Task: estimate the LAK on r2SCAN geometries result for an O atom (bonded to 2 In and 2 Zn; 4.00 Å from the defect) at an O vacancy holding two H (charge +2; as one H on metal and a hydroxyl; the missing O was bonded to 3 Ga; nearest metals Ga at 1.6 Å, Ga at 2.1 Å, Ga at 2.7 Å, Ga at 2.9 Å and In at 3.4 Å) in a-InGaZnO$_4$ (cooling rate 3 K/ps) (remark: such values missed their lab check; a learned potential made the glass; includes a lasting rearrangement of the glass).
Answer: ¹⁷O quadrupolar coupling constant C_Q -1.97 MHz